{"formula": "RhAl (CsCl prototype), Σ5 (310)[001] symmetric tilt GB, Sn on Al site", "case": "one solute atom per 0.84 nm²", "xc": "RPBE", "remark": "not checked against measurements", "Rice-Wang strengthening energy per solute atom (positive = strengthening, negative = embrittling), solute left at its as-cleaved site [eV]": -0.09}
{"formula": "interstitial B at the coincidence interface of C54 TiSi2(001) with N-terminated wurtzite AlN(000-1)", "case": "one solute atom per 0.79 nm², matched at 4:9 surface cells, rotated by 0.1°, AlN strained by 2.5% and 1.9%, with a the shortest axis and c the longest", "xc": "PBEsol", "remark": "the same calculation in r2SCAN missed its lab check; an idealized interface, with no sites tried inside the AlN; the fracture surfaces are metastable; the conductor would break within itself first", "Rice-Wang strengthening energy per solute atom (positive = strengthening, negative = embrittling), solute remaining on the TiSi2 surface [eV]": 0.67}
{"formula": "Si at the coincidence-site interface formed by Cu(111) and wurtzite-type AlN(0001) with Al termination", "case": "one solute atom per 0.72 nm², matched at 13:9 surface cells, rotated by 13.9°, AlN strained by -2.2% and -2.2%", "xc": "r²SCAN", "remark": "this method missed its lab check; an idealized interface, with no sites tried inside the AlN; the conductor would break within itself first", "effect of solute on work of separation, per solute atom, Rice-Wang (positive = cohesion-enhancing, negative = embrittling), Cu-side fracture surface carrying the solute [eV]": -0.14, "change in work of separation per unit area (solute on the Cu fracture surface) [J/m²]": -0.03}
{"formula": "interstitial C at the metastable form of the coincidence interface of Si-terminated NiSi2(111) with O-terminated α-quartz SiO2(0001)", "case": "one solute atom per 0.88 nm², matched at 7:4 surface cells, rotated by 19.1°, SiO2 strained by 2.4% and 2.4%", "xc": "r²SCAN", "remark": "this method missed its lab check; an idealized interface, with no sites tried inside the SiO2; the partner has distorted; the clean interface may be only metastable; the conductor would break within itself first; the fracture surfaces are metastable; the bare oxygen-rich face may have a lower form", "Rice-Wang strengthening energy per solute atom (positive = strengthening, negative = embrittling), solute remaining on the NiSi2 surface [eV]": -0.42, "change in interfacial work of separation ΔW_sep per area, solute on the NiSi2 side after fracture [J/m²]": -0.08}